When a two-dimensional (2D) nanosheet of ordered InTe₀.₅S₀.₅ is calculated with DFT-PBE (remark: doubtful: it includes the strain energy of another functional's geometry), the alloy formation energy referenced to the corresponding InTe and InS sheets is 10.32 meV/atom. When a two-dimensional (2D) nanosheet of In₆Te₅S is calculated with DFT (LDA) (remark: doubtful: it includes the strain energy of another functional's geometry), the alloy formation energy referenced to the corresponding InTe and InS sheets is 7.731 meV/atom.